Computed values

Q: What does PBE give for Ga3AsSb2 (Imm2)?
A: The lattice parameter a is 4.292 Å, the unit-cell parameter b is 12.86 Å, the lattice parameter c is 6.048 Å, the theoretical density is 5.252 g/cm³, the average nearest-neighbour interatomic distance is 2.562 Å and the smallest first-neighbour distance of gallium is 2.495 Å.

Q: What does PBEsol give for BaMnAu2 (P4/mmm)?
A: The lattice parameter a is 3.430 Å, the lattice parameter c is 7.469 Å, the theoretical density is 11.07 g/cm³ and the average nearest-neighbour interatomic distance is 2.927 Å.

Task: estimate the PBEsol result for BaIrO4Sr (I4mm) (under biaxial strain of +0.8% in the (001) plane).
Answer: lattice parameter a 3.976 Å, lattice parameter c 12.84 Å, theoretical density 7.874 g/cm³, average nearest-neighbour interatomic distance 2.154 Å, smallest first-neighbour distance of oxygen 1.993 Å and longest center-to-vertex distance in the O coordination polyhedron 2.066 Å

Q: What does PBE give for quartz-type beryllium fluoride (P3121)?
A: The lattice parameter a is 4.831 Å, the lattice parameter c is 5.287 Å, the theoretical density is 2.192 g/cm³, the average nearest-neighbour interatomic distance is 1.563 Å and the smallest separation between any beryllium atom and another atom is 1.563 Å.
As measured, it has a = 4.733, c = 5.179 Å (α-quartz type). As measured, BeF2 (amorphous) has a density of 1.98 g/cm³.

Task: estimate the r2SCAN result for LaLiO6Ti2 (I-42m) (at a pressure of 3 GPa).
Answer: lattice parameter a 5.359 Å, lattice parameter c 7.742 Å, theoretical density 5.042 g/cm³, average nearest-neighbour interatomic distance 2.037 Å, smallest first-neighbour distance of lanthanum 2.473 Å and longest center-to-vertex distance in the La coordination polyhedron 2.680 Å

Task: estimate the PBE+D3(BJ) result for alpha-tin monoxide (under biaxial strain of +2.4% in the (001) plane).
Answer: lattice parameter a 3.930 Å, lattice parameter c 4.663 Å, theoretical density 6.211 g/cm³, average nearest-neighbour interatomic distance 2.267 Å, smallest first-neighbour distance of oxygen 2.267 Å and longest center-to-vertex distance in the O coordination polyhedron 2.267 Å
When unstrained SnO (litharge type (B10), P4/nmm) is measured, a = 3.796 Å. When unstrained SnO (tetragonal, P4/nmm) is measured, the density is 6.446 g/cm³.

Q: What does PBE give for Ga2NAs (R3m) (-0.75% uniaxial strain along [1-100])?
A: The lattice parameter a is 3.618 Å, the lattice parameter c is 18.30 Å, the theoretical density is 5.457 g/cm³, the average nearest-neighbour interatomic distance is 2.113 Å, the smallest first-neighbour distance of gallium is 1.967 Å and the longest center-to-vertex distance in the Ga coordination polyhedron is 2.168 Å.

Task: estimate the PBE result for hcp magnesium (P63/mmc).
Answer: lattice parameter a 3.202 Å, lattice parameter c 5.168 Å, theoretical density 1.759 g/cm³, average nearest-neighbour interatomic distance 3.177 Å, smallest first-neighbour distance of magnesium 3.177 Å and longest center-to-vertex distance in the Mg coordination polyhedron 3.202 Å
In the lab, Mg (P63/mmc) shows a = 3.209, c = 5.21 Å (298 K) and a density of 1.74 g/cm³ (hex).

Q: What does PBEsol give for Pd8GeSi3 (Imm2) (at 4 GPa)?
A: The lattice parameter a is 3.806 Å, the unit-cell parameter b is 10.81 Å, the lattice parameter c is 8.137 Å, the theoretical density is 10.00 g/cm³, the average nearest-neighbour interatomic distance is 2.454 Å and the avg. 1NN shell distance (Pd site) is 2.770 Å.

Q: What does PBEsol give for InGaSb2 (P3m1) (-1% uniaxial strain along [11-20])?
A: The lattice parameter a is 4.453 Å, the lattice parameter c is 7.368 Å, the theoretical density is 5.657 g/cm³, the average nearest-neighbour interatomic distance is 2.693 Å, the smallest first-neighbour distance of antimony is 2.656 Å and the longest center-to-vertex distance in the Sb coordination polyhedron is 2.821 Å.

Task: estimate the PBEsol result for Pb3HgVP4 (P-43m) (at 4 GPa).
Answer: lattice parameter a 6.083 Å, theoretical density 7.357 g/cm³, average nearest-neighbour interatomic distance 2.499 Å, smallest first-neighbour distance of vanadium 2.206 Å, longest center-to-vertex distance in the V coordination polyhedron 2.206 Å and (V − V_0)/V_0 -6.223 %

Q: What does PBE+U give for Mn3Cu2TeO8 (R-3m)?
A: The lattice parameter a is 6.153 Å and the lattice parameter c is 15.61 Å.

Task: estimate the rev-vdW-DF2 result for GeSn2C3 (P3m1) (at 6 GPa).
Answer: lattice parameter a 2.993 Å, lattice parameter c 11.04 Å, theoretical density 6.711 g/cm³, average nearest-neighbour interatomic distance 1.967 Å, smallest first-neighbour distance of carbon 1.446 Å and longest center-to-vertex distance in the C coordination polyhedron 1.806 Å

Task: estimate the PBEsol result for OsSbSe (P21/c).
Answer: lattice parameter a 6.369 Å, unit-cell parameter b 6.294 Å, lattice parameter c 6.410 Å, theoretical density 10.98 g/cm³, average nearest-neighbour interatomic distance 2.500 Å and cell angle beta (conventional cell) 113.0 degrees
In the lab, it shows a density of 10.89 g/cm³ (arsenopyrite type, 298 K, X-ray density).

Q: What does PBEsol give for ordered Ba0.5Ca0.5AuSi (Pmm2) (uniaxially strained by -1.5% along [001])?
A: The lattice parameter a is 4.258 Å, the unit-cell parameter b is 4.645 Å, the lattice parameter c is 7.327 Å, the theoretical density is 7.190 g/cm³, the average nearest-neighbour interatomic distance is 2.721 Å and the smallest first-neighbour distance of calcium is 3.298 Å.

Q: What does PBEsol give for Fe2CoNiB4 (Pm) (-1.5% biaxial strain in the (100) plane)?
A: The lattice parameter a is 3.994 Å, the unit-cell parameter b is 2.941 Å, the lattice parameter c is 5.129 Å, the theoretical density is 7.514 g/cm³, the average nearest-neighbour interatomic distance is 1.939 Å and the smallest first-neighbour distance of cobalt is 2.063 Å.

Task: estimate the rev-vdW-DF2 result for Ga2Ge2Te5 (P-3m1).
Answer: lattice parameter a 4.119 Å, lattice parameter c 16.55 Å, theoretical density 6.301 g/cm³ and average nearest-neighbour interatomic distance 2.839 Å

Q: What does PBE+D3(BJ) give for Br4CuIn (C2/m) (at a pressure of 1 GPa)?
A: The lattice parameter a is 12.28 Å, the unit-cell parameter b is 3.858 Å, the lattice parameter c is 6.599 Å, the theoretical density is 5.379 g/cm³, the average nearest-neighbour interatomic distance is 2.650 Å and the smallest first-neighbour distance of indium is 2.637 Å.

Q: What does PBEsol give for Sr2SeSO2 (Cc)?
A: The lattice parameter a is 15.07 Å, the unit-cell parameter b is 8.260 Å, the lattice parameter c is 9.799 Å and the cell angle beta (conventional cell) is 124.7 degrees.

Q: What does PBE give for SnGe7 (Cm) (at 2 GPa)?
A: The lattice parameter a is 13.63 Å, the unit-cell parameter b is 4.108 Å, the lattice parameter c is 7.131 Å, the theoretical density is 5.297 g/cm³, the average nearest-neighbour interatomic distance is 2.486 Å and the smallest first-neighbour distance of tin is 2.597 Å.

Q: What does PBE give for Ni7Si3Tb2 (P6/mmm)?
A: The lattice parameter a is 5.124 Å and the lattice parameter c is 14.70 Å.

Task: estimate the PBE result for BiHfKO6Sr (F-43m) (under biaxial strain of +1.5% in the (111) plane).
Answer: lattice parameter a 8.403 Å, theoretical density 6.833 g/cm³, average nearest-neighbour interatomic distance 2.249 Å, smallest first-neighbour distance of strontium 2.884 Å, longest center-to-vertex distance in the Sr coordination polyhedron 3.008 Å and ε_⊥ (normal to the (111) plane) -1.084 %

Task: estimate the PBE result for O5SiW (I4mm) (at a pressure of 1.5 GPa).
Answer: lattice parameter a 4.944 Å, lattice parameter c 8.553 Å, theoretical density 4.637 g/cm³, average nearest-neighbour interatomic distance 1.722 Å, smallest first-neighbour distance of silicon 1.692 Å and longest center-to-vertex distance in the Si coordination polyhedron 1.716 Å

Q: What does PBEsol give for ordered Sc0.6Al0.4N (R-3m)?
A: The lattice parameter a is 3.053 Å, the lattice parameter c is 37.34 Å, the theoretical density is 4.278 g/cm³, the average nearest-neighbour interatomic distance is 2.146 Å, the smallest first-neighbour distance of aluminum is 2.089 Å and the longest center-to-vertex distance in the Al coordination polyhedron is 2.110 Å.

Task: estimate the rev-vdW-DF2 result for Bi2GeSb2Te7 (P-3m1) (under biaxial strain of +1% in the (0001) plane).
Answer: lattice parameter a 4.391 Å, lattice parameter c 23.52 Å, theoretical density 6.882 g/cm³, average nearest-neighbour interatomic distance 3.066 Å, smallest first-neighbour distance of tellurium 3.024 Å and longest center-to-vertex distance in the Te coordination polyhedron 3.275 Å

Task: estimate the PBEsol result for ordered In0.4Al0.6As0.8Sb0.2 (R3m) (uniaxially strained by -0.8% along [11-20]).
Answer: lattice parameter a 4.202 Å, lattice parameter c 51.46 Å, theoretical density 4.660 g/cm³, average nearest-neighbour interatomic distance 2.506 Å, smallest first-neighbour distance of aluminum 2.449 Å and longest center-to-vertex distance in the Al coordination polyhedron 2.614 Å

Q: What does PBE give for V2TaTiC4 (P2/c) (+1.5% biaxial strain in the (100) plane)?
A: The lattice parameter a is 5.206 Å, the unit-cell parameter b is 6.165 Å, the lattice parameter c is 5.332 Å, the theoretical density is 7.817 g/cm³, the average nearest-neighbour interatomic distance is 2.124 Å and the smallest first-neighbour distance of vanadium is 2.096 Å.

Q: What does r2SCAN give for CsLuO6Ti2 (Amm2) (at a pressure of 6 GPa)?
A: The lattice parameter a is 7.639 Å, the unit-cell parameter b is 5.586 Å, the lattice parameter c is 5.667 Å, the theoretical density is 6.861 g/cm³, the average nearest-neighbour interatomic distance is 2.007 Å and the smallest first-neighbour distance of cesium is 2.793 Å.

Task: estimate the PBEsol result for Al2LaO6Y (I-42m) (under biaxial strain of +0.8% in the (001) plane).
Answer: lattice parameter a 5.299 Å, lattice parameter c 7.496 Å, theoretical density 5.960 g/cm³, average nearest-neighbour interatomic distance 1.995 Å, smallest first-neighbour distance of oxygen 1.874 Å and longest center-to-vertex distance in the O coordination polyhedron 1.913 Å

Q: What does r2SCAN give for CoNi3Si8 (Pmmm)?
A: The lattice parameter a is 3.790 Å, the unit-cell parameter b is 5.315 Å, the lattice parameter c is 7.585 Å, the theoretical density is 4.996 g/cm³, the average nearest-neighbour interatomic distance is 2.300 Å and the smallest first-neighbour distance of nickel is 2.306 Å.

Q: What does PBE give for CoFe3Ni2 (C2/m) (under biaxial strain of +2% in the (001) plane)?
A: The lattice parameter a is 8.020 Å, the unit-cell parameter b is 3.674 Å, the lattice parameter c is 9.931 Å, the theoretical density is 8.274 g/cm³, the average nearest-neighbour interatomic distance is 2.477 Å and the smallest first-neighbour distance of nickel is 2.480 Å.

Task: estimate the PBE result for Fe4Mn (I4/mmm) (under biaxial strain of -1% in the (001) plane) (remark: doubtful).
Answer: lattice parameter a 2.422 Å, lattice parameter c 19.07 Å, theoretical density 8.262 g/cm³, average nearest-neighbour interatomic distance 2.422 Å, smallest first-neighbour distance of manganese 2.422 Å and longest center-to-vertex distance in the Mn coordination polyhedron 2.489 Å